Computed values

crystal, case, functional, remark, reaction barrier measured from the free molecule and the empty glass [eV], E_act with respect to the molecule's most favorable state next to the bond [eV]
low-density SiO2 glass, "reaction Si-O + HCl → Si-Cl + H-O of one molecule with one Si-O bond, a single typical 1.63 Å bond between the attacked Si (bound to 4 O) and the leaving O (bound to 2 Si, bond angle 127°)", PBE0-D3(BJ) on r2SCAN+rVV10 geometries, "barely checked against measurements; the glass is a bond-switching model; probably about 0.2 eV too low, to judge by coupled cluster on molecules", 1.60, 2.00